Computed values

We ran r²SCAN on a Ga atom (bonded to 4 O; 3.00 Å from the defect) at interstitial H (charge -1; as a hydroxyl; nearest metals Ga at 2.6 Å, Ga at 2.6 Å, Ga at 2.7 Å, Ga at 2.8 Å and Ga at 3.0 Å) in non-crystalline In-Ga oxide of metal composition In:Ga = 1:5 (remark: such values missed their lab check; a learned potential made the glass; metals trap two of the electrons, and in HSE06 such forms are almost never as stable as charge +1; includes a lasting rearrangement of the glass) and found that its quadrupole coupling C_Q of ⁷¹Ga is 14.4 MHz and its field-gradient asymmetry η is 0.50.
We ran HSE06 on r2SCAN geometries on a Ga atom (bonded to 4 O; 3.76 Å from the defect) at an O vacancy with one H 2.8 Å away (charge -1; as H on metal; the missing O was bonded to 3 Ga; the metals nearest to the vacant site are Ga at 1.5 Å, Ga at 1.6 Å, Ga at 2.3 Å, Ga at 2.9 Å and Ga at 3.1 Å) in amorphous Ga-Zn oxide (Ga:Zn = 5:1) (remark: such values missed their lab check; a learned potential made the glass; metals trap two of the electrons) and found that its quadrupole coupling C_Q of ⁷¹Ga is 25.0 MHz.